{"formula": "wurtzite aluminium nitride", "sg": "#186", "case": "Li at the Al position (Li(Al)), charge -2, defect conc. 1E20 cm-3, w/o free-carrier scattering", "xc": "HSE06 (partly with r²SCAN force constants) + T-matrix and Boltzmann transport", "remark": "the same calculation in r2SCAN missed its lab check on dopants that give free carriers", "mean phonon-defect scattering rate from the mass change alone (2 THz) [ns⁻¹]": 0.060, "mean phonon-defect scattering rate from the mass change alone (3 THz) [ns⁻¹]": 0.29, "mean phonon-defect scattering rate from the mass change alone (4 THz) [ns⁻¹]": 0.88, "mean phonon-defect scattering rate from the mass change alone (6 THz) [ns⁻¹]": 4.2, "mean phonon-defect scattering rate from the mass change alone (8 THz) [ns⁻¹]": 22, "mean phonon-defect scattering rate from the mass change alone (12 THz) [ns⁻¹]": 82}
{"formula": "rutile TiO2", "case": "(110) film at -0.5% biaxial strain, space group Imma, the ideal rutile cell's axes a ≤ b", "xc": "DFT (PBEsol)", "remark": "the same calculation in PBEsol on the r2SCAN+rVV10 structure missed its lab check; its symmetry isn't settled", "optical permittivity along a": 7.25, "optical permittivity along b": 7.25, "optical permittivity along c": 8.75}
{"formula": "hafnium zirconate (HfZrO4)", "sg": "#65", "case": "Si at the Hf position (Si(Hf)), Δμi = 0 for all elements, relative to the elemental phases", "xc": "rev-vdW-DF2 with HSE06 band edges", "remark": "not checked against measurements", "formation energy with Fermi level in mid gap [eV]": 3.94, "most stable charge with Fermi level in mid gap [e]": 0.00}
{"formula": "C11b MoSi2 (411) twin boundary", "xc": "RPBE", "remark": "not checked against measurements; may not be converged; the cut leaves faces that lie above the crystal's plain ones", "work of separation [J/m²]": 3.02}